Calculated properties

LiSc₂BiO₆ (R3), neutral Sc monovacancy (V_Sc) (site 2 of 2), 40-atom cell by HSE06 → computed widest gap near the Fermi level 2.692 eV, computed gap between filled and empty levels 2.692 eV, net spin moment of the cell 3 μB, largest spin moment on one atom 0.703 μB
titanite-type CaGe2O5 (C2/c), Zn substituting for Ca, 1 in 4 by HSE06 → computed widest gap near the Fermi level 4.358 eV, computed gap between filled and empty levels 4.358 eV
FeTeSe (P2/m), neutral interstitial He (Heᵢ), 24-atom cell by HSE06 → computed widest gap near the Fermi level 0.429 eV, computed gap between filled and empty levels 0.429 eV
hexagonal Ga₂S₃ (P6₁), As-on-Ga substitution (As_Ga) (site 1 of 2), 1 in 12 by HSE06 → computed widest gap near the Fermi level 2.490 eV, computed gap between filled and empty levels 2.490 eV [expt.: undoped Ga2S3 (Cc): band gap 3.4 eV]
Cs₂NaIrCl₆ (P-3m1), O-on-Cl substitution (O_Cl), 1 in 18 by HISS → computed widest gap near the Fermi level 3.193 eV, computed gap between filled and empty levels 3.193 eV, net spin moment of the cell 1 μB, largest spin moment on one atom 0.615 μB
Ba₂BO₃Br (P-3m1), Ga-on-B substitution (Ga_B), 1 in 6 by B1WC → computed widest gap near the Fermi level 4.726 eV, computed gap between filled and empty levels 4.726 eV
SnSb2Te4 (R-3m), W substituting for Sb, 1 in 8 by r2SCAN → computed widest gap near the Fermi level 0.228 eV, computed gap between filled and empty levels 0.228 eV
CdPdPt₂O₆ (Cmmm), Hg-on-Cd substitution (Hg_Cd), 1 in 4 by HSE06 → computed widest gap near the Fermi level 1.952 eV, computed gap between filled and empty levels 1.952 eV